First-principles data

[r2SCAN+SOC] tetragonal Al3InSc12 (P4/mmm, no. 123), Tl substituting for Al (Tl_Al) (site 2 of 2), substitution level 1/6 (remark: doubtful: it includes the strain energy of another functional's geometry): substitution energy = 0.0 eV
[DFT-PBEsol] LaYAgZn (F-43m), Au substituting for Ag, 1 in 8: substitution energy = -1.1 eV
[r2SCAN-L] AlB2-type TiB2 (P6/mmm), Sn substituting for Ti, 1 in 8: substitution energy = 7.6 eV
[r2SCAN+D3(BJ)] 2H-TaS2 (P63/mmc), Sn substituting for Ta, 1 in 8: substitution energy = 4.2 eV
[MACE-MPA-0 (machine-learned potential)] L10 CuAu (P4/mmm, no. 123), Li substituting for Cu (Li_Cu), substitution level 1/16: substitution energy = -1.0 eV
[OFR2] Cd4SiSe6 (Cc), Sb substituting for Si, 1 in 4 (remark: doubtful: it includes the strain energy of another functional's geometry): substitution energy = 1.9 eV
[r2SCAN+rVV10] orthorhombic Cu5Ag2Ni (Pmmm, no. 47), Pt substituting for Cu (Pt_Cu) (next to 2 Ag and 10 Cu), substitution level 1/20: substitution energy = -0.9 eV
[PET-OMat-S (machine-learned potential)] hexagonal AlTi2N (P63/mmc, no. 194), Co substituting for Al (Co_Al), substitution level 1/8: substitution energy = 1.2 eV